Computed values

Within DFT (r2SCAN), the (11-20) surface of BaAgZn2 (space group R3m) (11.2 Å film) is found to have a mean distance to the nearest neighbour of 2.792 Å, a distance between the film's outermost nuclei of 9.543 Å and a shortest distance between two atoms of 2.558 Å.
Within SOGGA11, Se-site Te (Te_Se) (site 3 of 4) in ordered In0.75Ga0.25Se (space group R3m, #160) (on 1 of 16 sublattice sites) (remark: doubtful: it includes the strain energy of another functional's geometry) is found to have a substitution energy of 0.1 eV.
Within DFT (PBEsol), a (100)-oriented slab of WB (~10 Å thick, outermost W replaced by Mo) is found to have a work function of 4.5 eV.
Within EAM (force field), Fe3Co3Pt (space group I4mm, #107) (remark: doubtful: it relaxed to a cell whose proportions differ from the given one's by over 8%) is found to have a volume of 11 Å³/atom.